Simulation summary

B2 nickel monoaluminide (space group Pm-3m), ε_[110] = +1%, uniaxial; DFT-r2SCAN; density ρ 6.032 g cm⁻³; average nearest-neighbour interatomic distance 2.476 Å; shortest Al–neighbor distance in the first coordination shell 2.476 Å; largest Al–ligand distance in the first coordination shell 2.492 Å; average transverse strain -0.237 %; vs experimental value: unstrained NiAl (Pm-3m): density = 5.9 g/cm³ (298 K)
CuSnSb (space group Pmn21); DFT-r2SCAN; density ρ 7.402 g cm⁻³; average nearest-neighbour interatomic distance 2.593 Å; a-axis length 4.019 Å; b-axis lattice constant 5.151 Å; c-axis length 6.588 Å; Cu-site bond length averaged over the 6 nearest neighbours 2.638 Å
CsK3BeBi2 (space group R3m); DFT-HSE06; density ρ 3.545 g cm⁻³; average nearest-neighbour interatomic distance 3.082 Å; a-axis length 6.236 Å; c-axis length 28.26 Å; avg. distance from Cs to its 11 NNs 4.030 Å; avg. distance from K to its 11 NNs 4.088 Å
MoPt2-type WPt2; DFT-PBEsol; density ρ 21.22 g cm⁻³; average nearest-neighbour interatomic distance 2.718 Å; a-axis length 2.763 Å; b-axis lattice constant 3.933 Å; c-axis length 8.263 Å; Pt-site bond length averaged over the 12 nearest neighbours 2.769 Å